First-principles data

TiSi2(010) (Cmcm)/cubic Ca3SnO(100) stack by r2SCAN+rVV10 => shortest nearest-neighbour distance across the interface 1.92 Å, interface dipole 2.36 eV
orthorhombic NiSi(011)/monoclinic Ba3P14(010) stack by r2SCAN+rVV10 => shortest nearest-neighbour distance across the interface 2.22 Å, interface dipole 0.760 eV
P213 CoSi(100) on Immm LiC(112) by r2SCAN+rVV10 => shortest nearest-neighbour distance across the interface 1.81 Å, interface dipole 0.768 eV
tetragonal Nb5Ge3(110)/brownmillerite-type Ca2Al2O5(010) stack by r2SCAN+rVV10 => shortest nearest-neighbour distance across the interface 2.03 Å, interface dipole 0.853 eV
P4/nmm Ta2Se(001) on P4/nmm LaOBr(001) by r2SCAN+rVV10 => shortest nearest-neighbour distance across the interface 3.42 Å, interface dipole -0.0627 eV
tetragonal BiOCl(001)/orthorhombic SrBi2Ta2O9(100) stack by r2SCAN+rVV10 => shortest nearest-neighbour distance across the interface 2.90 Å, interface dipole -0.628 eV
delafossite PtCoO2(01-12)/tetragonal ThOTe(001) stack by r2SCAN+rVV10 => shortest nearest-neighbour distance across the interface 2.71 Å, interface dipole 0.287 eV
hexagonal Ta2AlC(0001)/cubic CdTe(110) stack by r2SCAN+rVV10 => shortest nearest-neighbour distance across the interface 2.74 Å, interface dipole 1.17 eV
R-3m PtCoO2(01-12) on Pn-3m Cu2O(110) by r2SCAN+rVV10 => shortest nearest-neighbour distance across the interface 1.85 Å, interface dipole 0.632 eV
bcc Mo(110)/zinc-blende BeTe(110) stack by r2SCAN+rVV10 => shortest nearest-neighbour distance across the interface 2.39 Å, interface dipole 0.242 eV
β-Ta2N(0001)/cubic LaNi2(111) stack by r2SCAN+rVV10 => shortest nearest-neighbour distance across the interface 1.91 Å, contact potential difference (CPD) 1.51 eV
C2/m NbSb2(001) on I41/a BaMoO4(101), fit 2 by r2SCAN+rVV10 => shortest nearest-neighbour distance across the interface 2.07 Å, interface dipole 1.98 eV
TiSi2(001) (Fddd)/orthorhombic Si2N2O(110) stack, lattice match 4 by r2SCAN+rVV10 => shortest nearest-neighbour distance across the interface 1.82 Å, interface dipole -0.611 eV
cubic ZrN(100)/tetragonal HgCdTe2(001) [zincblende (100)] stack by r2SCAN+rVV10 => shortest nearest-neighbour distance across the interface 2.87 Å, interface dipole -2.25 eV
R32 Ni3Se2(01-12) on P42/nmc ZrO2(100), fit 2 by r2SCAN+rVV10 => shortest nearest-neighbour distance across the interface 2.74 Å, interface dipole 0.0304 eV
L10 MnPt(110)/pyrochlore La2Zr2O7(110) stack by r2SCAN+rVV10 => shortest nearest-neighbour distance across the interface 1.95 Å, interface dipole 1.67 eV
bcc Li(110)/monoclinic ZnWO4(010) stack by r2SCAN+rVV10 => shortest nearest-neighbour distance across the interface 1.81 Å, interface dipole -0.916 eV
P-6m2 LiPd(10-10) on P2/c YTaO4(010) by r2SCAN+rVV10 => shortest nearest-neighbour distance across the interface 1.90 Å, interface dipole 0.550 eV
fcc Pt(111)/β-TeO3(11-20) stack, lattice match 2 by r2SCAN+rVV10 => shortest nearest-neighbour distance across the interface 1.98 Å, interface dipole -0.959 eV
tetragonal MnIr(110)/orthorhombic Sb2S3(100) stack by r2SCAN+rVV10 => shortest nearest-neighbour distance across the interface 2.23 Å, interface dipole -0.549 eV
hexagonal GdInO3(10-10)/cubic BP(100) stack by r2SCAN+rVV10 => shortest nearest-neighbour distance across the interface 1.33 Å, interface dipole -1.64 eV
cubic Ge(100)/rhombohedral Ba2BiSbO6(01-12) stack by r2SCAN+rVV10 => shortest nearest-neighbour distance across the interface 1.83 Å
hexagonal WN(10-10)/tetragonal ZnF2(110) stack by r2SCAN+rVV10 => shortest nearest-neighbour distance across the interface 2.07 Å, interface dipole -0.586 eV
bcc Mo(100)/cubic CsH(100) stack, lattice match 3 by r2SCAN+rVV10 => shortest nearest-neighbour distance across the interface 1.93 Å, interface dipole 3.42 eV
fcc Pt(100)/orthorhombic MgTe2O5(110) stack by r2SCAN+rVV10 => shortest nearest-neighbour distance across the interface 2.08 Å, interface dipole -0.0187 eV
α-Al(111)/columbite MgNb2O6(100) stack, lattice match 2 by r2SCAN+rVV10 => shortest nearest-neighbour distance across the interface 1.89 Å, interface dipole 1.77 eV
α-Pt2Si(112)/cubic SiGe(110) stack, lattice match 2 by r2SCAN+rVV10 => shortest nearest-neighbour distance across the interface 2.39 Å, interface dipole 0.434 eV
cubic Si(111)/trigonal MgAl2C2(0001) stack by r2SCAN+rVV10 => shortest nearest-neighbour distance across the interface 1.92 Å
Fm-3m Ir(110) on C2/m Zn2V2O7(021) by r2SCAN+rVV10 => shortest nearest-neighbour distance across the interface 1.98 Å, interface dipole -0.488 eV
fcc Au(110)/monoclinic HfS3(001) stack by r2SCAN+rVV10 => shortest nearest-neighbour distance across the interface 2.56 Å, interface dipole 0.325 eV
Pm-3m TmTl(111) on I-42d CuPN2(100) by r2SCAN+rVV10 => shortest nearest-neighbour distance across the interface 2.09 Å, interface dipole -2.23 eV
D88 Ti5Si3(10-10)/cubic Bi4Si3O12(110) stack by r2SCAN+rVV10 => shortest nearest-neighbour distance across the interface 1.81 Å, interface dipole -0.541 eV